When Sr$_{2}$GeS$_{4}$ (Fddd, no. 70) is calculated with DFT (PBEsol), the harmonic mean of the directional hole effective masses is 0.857 m_0.